{"compound": "Er2MgGe2", "space_group": "P4/mbm", "method": "r²SCAN", "resistivity at 300 K with current parallel to a [μΩ cm]": 40, "electrical resistivity along the c axis at 300 K [μΩ cm]": 23}
{"compound": "Sn₃Ca₄GeN₈", "space_group": "R3̄m, rhombohedral", "method": "r²SCAN", "root mean square atomic displacement (Ca, ∥ c, 298 K) [Å]": 0.073, "298 K rms displacement ⟨u_⊥c²⟩^(1/2) of calcium atoms [Å]": 0.068, "root mean square atomic displacement (Sn, ∥ c, 298 K) [Å]": 0.058, "298 K rms displacement ⟨u_⊥c²⟩^(1/2) of tin atoms [Å]": 0.056, "root mean square atomic displacement (Ge, ∥ c, 298 K) [Å]": 0.079, "298 K rms displacement ⟨u_⊥c²⟩^(1/2) of germanium atoms [Å]": 0.079}
{"compound": "CaZrAs₂O₈", "space_group": "I4̄m2, tetragonal", "method": "r²SCAN", "ε_∞": 3.63, "lattice contribution to the static dielectric constant": 7.85, "refr. index": 1.91, "double refraction": 0.160, "reflectivity below the band gap": 0.097, "electronic polarizability volume [Å³ per formula unit]": 16.6}
{"compound": "SnGeVO6", "space_group": "P42nm", "method": "r2SCAN+U", "root mean square atomic displacement (Sn, ∥ c, 298 K) [Å]": 0.048, "298 K rms displacement ⟨u_⊥c²⟩^(1/2) of tin atoms [Å]": 0.055, "root mean square atomic displacement (Ge, ∥ c, 298 K) [Å]": 0.050, "298 K rms displacement ⟨u_⊥c²⟩^(1/2) of germanium atoms [Å]": 0.056, "root mean square atomic displacement (V, ∥ c, 298 K) [Å]": 0.050, "298 K rms displacement ⟨u_⊥c²⟩^(1/2) of vanadium atoms [Å]": 0.059}
{"compound": "WRu₇ intermetallic", "space_group": "P6̄m2, hexagonal", "system": "for T = 300 K", "method": "r²SCAN", "median heat-carrier MFP [nm]": 30, "thermal-conductivity-weighted median phonon group velocity [km/s]": 2.3, "median lifetime of the phonons responsible for heat conduction [ps]": 15}
{"compound": "Rb5NpO5", "space_group": "C2/m", "method": "r2SCAN+rVV10", "convex hull distance ΔE_hull [meV atom⁻¹]": 0.0, "energy of cohesion [eV per atom]": 4.24, "calculated density [g/cc]": 4.16, "heat of formation with spin-orbit effects included [eV per atom]": -2.143}
{"compound": "wurtzite aluminum arsenide", "system": "hole transport", "method": "r2SCAN + spin-orbit coupling", "thermopower at 300 K for a doping level of 1e+18 cm⁻³ [μV K⁻¹]": 445, "thermopower at 300 K for a doping level of 1e+19 cm⁻³ [μV K⁻¹]": 260, "thermopower at 300 K for a doping level of 1e+20 cm⁻³ [μV K⁻¹]": 124, "thermopower at 300 K for a doping level of 1e+21 cm⁻³ [μV K⁻¹]": 40}
{"compound": "DyRhIn₅ intermetallic", "space_group": "P4/mmm, tetragonal", "method": "r²SCAN", "energy of the highest-frequency phonon mode [meV]": 24}
{"compound": "Rb₂Sr₂C₃O₉", "space_group": "I2₁3, cubic", "method": "r²SCAN", "remark": "signs depend on the cell's orientation", "electro-optic tensor element r41 [pm/V]": -0.33}
{"compound": "BaPdSn3", "space_group": "I4mm", "system": "Ba 3d5/2 core level", "method": "HSE06", "core-electron binding energy (CEBE) measured from the Fermi level [eV]": 776.01}
{"compound": "Y₂Sr₃Ge₃O₁₂", "space_group": "Ia3̄d, cubic", "method": "r²SCAN", "Sr-projected ⟨ω_ph⟩ [1/cm]": 144, "Y-projected ⟨ω_ph⟩ [1/cm]": 199, "Ge-projected ⟨ω_ph⟩ [1/cm]": 295, "O-projected ⟨ω_ph⟩ [1/cm]": 436}
{"compound": "K₄PbF₆ (potassium lead fluoride)", "space_group": "R3̄c, rhombohedral", "system": "XPS K 2p signal, reference: potassium, in space group 229", "method": "r²SCAN", "VBM-referenced binding energy (BE) [eV]": 292.08, "BE shift [eV]": -2.52, "initial-state CLS [eV]": -4.53, "final-state contribution to the CLS [eV]": 2.02}